DFT results

Formula	Space group	Method	Density [g/cm³]	Energy above competing phases [meV/atom]	Cohesive energy [eV/atom]
Li$_{2}$BeNb$_{4}$O$_{8}$	R$\bar{3}$m, #166	r²SCAN	5.82	45	6.30